When a metal with a share of the trapped electrons at an O vacancy (charge 0) in a-InGaZnO4 cooled at a rate of 3 × 10¹² K/s is calculated with HSE06 ΔSCF on r2SCAN geometries (remark: not checked against measurements; a learned potential made the glass; some sites may ionize in a larger cell; some sites include a lasting rearrangement of the glass), the mean In 3d core-level binding-energy shift over 18 In sites (relative to the In mean in the defect-free film) is -0.41 eV, the minimum In 3d core-level binding-energy shift over 18 In sites (relative to the In mean in the defect-free film) is -0.91 eV, the ΔBE(In 3d) relative to the In mean in the defect-free film (max of 18 In sites) is -0.02 eV, the 1-standard-deviation spread of the In 3d XPS chemical shift over the 18 sites at which that atom is indium is 0.31 eV, the In 3d BE shift vs. the defect-free film's In mean (average of the 8 sites with 4 O as bonded neighbors) is -0.35 eV and the In 3d BE shift vs. the defect-free film's In mean (average of the 8 sites with 5 O as bonded neighbors) is -0.51 eV. We ran HSE06 ΔSCF on r2SCAN geometries on an In atom (with a share of the trapped electrons; neighbours O at 2.13, 2.25, 2.28 and 2.32 Å; nearest metal Zn at 2.62 Å; 4.24 Å from the defect) at interstitial H (charge -1; as a hydroxyl; nearest metals Zn at 2.5 Å, Zn at 2.5 Å, Zn at 2.6 Å, Zn at 2.6 Å and In at 2.7 Å) in a-In-Zn-O (cation ratio In:Zn = 1:2) (remark: not checked against measurements; a learned potential made the glass; it may ionize in a larger cell; metals trap two of the electrons, and in HSE06 such forms are almost never as stable as charge +1; without the cell's charged background, about 0.2 eV higher per unit of positive charge) and found that its In 3d chemical shift in binding energy, referenced to the average of all In sites in the defect-free film is -0.46 eV.